Computed values

## Sr5Cr3F19 (P1), (100) surface
r2SCAN results
remark: may be polar
E_surf: 0.67 J/m²

## chalcopyrite SnBeP2
AFQMC on cohesion (with the RPA's size correction) results
AFQMC cohesive energy: 3.82 eV/atom
fraction of the cohesive energy due to electron correlation: 44.6 %

## Au3NiSc4 (#123)
r2SCAN results
net magnetic moment μ: 0.00 μB per atom

## CuHo3GeS7 (#173)
HSE06 results
remark: 4f levels left out
computed direct gap Eg^dir: 2.77 eV